Simulation summary

At the PBEsol on HSE06 geometries level, Bi at the La position in hexagonal lanthanum oxide (charge +1, spin 1/2, about C3v symmetry, nucleus: La with 7 O at 2.35 to 2.74 Å, 3.58 Å from the atom with the most spin, mean of 3 alike) (remark: this charge is never the stable one; the isotropic part lacks core polarization) shows a ¹³⁹La isotropic hyperfine coupling constant of -3.64 MHz and a b(¹³⁹La) (A∥ = a_iso + 2b) of 0.05 MHz.